Crystal, Space group, Case, Theory, Result
InAl2NAs2, Cm, "substitutional O impurity at the N site (O_N), 1 in every 6 substituted", DFT-HSE06, density of states N(E) averaged over approximately EF ± 0.4 eV 0.089 states/eV per atom
YB6, Pm-3m, "substitutional Cl impurity at the B site (Cl_B), 1 in every 24 substituted", DFT-HSE06, density of states N(E) averaged over approximately EF ± 0.4 eV 0.110 states/eV per atom
SnGe13C2, Cm, "neutral C-site vacancy (V_C) (site 1 of 2), supercell of 48 atoms", HISS, density of states N(E) averaged over approximately EF ± 0.4 eV 0.133 states/eV per atom
Ag3AsO4, P-43n, "substitutional Fe impurity at the As site (Fe_As), 1 in every 4 substituted", DFT-HSE06, density of states N(E) averaged over approximately EF ± 0.4 eV 0.118 states/eV per atom; electron spin polarization in an energy window around EF 99.25 %; M_tot per cell 3 μ_B; maximum local spin moment 2.990 μ_B